Simulation summary

r2SCAN+SOC gives a (001)-oriented surface of cubic CaPtSi (space group P213) (slab thickness = 12.6 Å) a computed band gap of 0.00 eV.